r²SCAN predicts that NiSn4Te2 [#164] has a volume of 27.4 A^3/atom.
r²SCAN predicts that the (100) Tb2SiO5 surface [#14] has a surface formation energy of 0.86 J m⁻².